| crystal | space group | system | theory | result |
|---|---|---|---|---|
| HfSe3 | P21/m | V substituting for Hf, 1 in 8 | r2SCAN+D3(BJ) | DOS within ~0.4 eV of E_F 0.176 states/eV per atom; total spin magnetic moment of the cell 0.000 Bohr magnetons; largest local magnetic moment (spin contribution) 0.001 Bohr magnetons |
| TaNbSi₃C₅ | P3m1 | W_{Ta} center, 1/4 substitution | HISS | DOS within ~0.4 eV of E_F 0.217 states/eV per atom |
| YRu₂Zn₂C (yttrium ruthenium zinc carbide) | P4/mmm | - | GGA-PBEsol | DOS within ~0.4 eV of E_F 0.473 states/eV per atom |
| Mg₄Ag₂Au₄InHg | P2/m | - | HSE | DOS within ~0.4 eV of E_F 0.222 states/eV per atom; mixing enthalpy with respect to P2/m Mg₄Ag₆InHg and P2/m Mg₄Au₆InHg -34.78 meV/atom |